compound	theory	interface energy [J/m²]
Rh2Si on Si(110), with segregated Ba	DFT (r2SCAN)	-0.11
interface between YCu5 and 6H-SiC(0001)	DFT (r2SCAN)	1.22
interface between Tb and AlSb(001)	DFT (r2SCAN)	-1.78
interface between C49-TiSi2 and Si(001), with Ba segregated at the interface	DFT (r2SCAN)	1.37
interface between Nb3Ga2 and 3C-SiC(110)	DFT (r2SCAN)	2.60
interface between Pt3Te4 and GaN(0001)	DFT (r2SCAN)	1.46
Os on AlGaSb2(001)	DFT (r2SCAN)	1.42
IrGe on ZnS(110)	DFT (r2SCAN)	1.19
Y on CdS(0001)	DFT (r2SCAN)	-4.68
interface between NiSi and In2AsP(110)	DFT (r2SCAN)	1.17
interface between ZrSi and GaP(001)	DFT (r2SCAN)	0.84
interface between LuSi and AlN(000-1)	DFT (r2SCAN)	1.89